Simulation summary

* Mo(C₆H₆)₂ on C₆H₆-precovered (1.2 nm⁻²) Si-terminated tetragonal MoSi₂(112), 1.65 nm² cell: rev-vdW-DF2 (remark: an adsorbed state may be short-lived) r_max(Mo–C), adsorbate-internal bonds 2.33 Å, longest intra-adsorbate C-C bond length 1.43 Å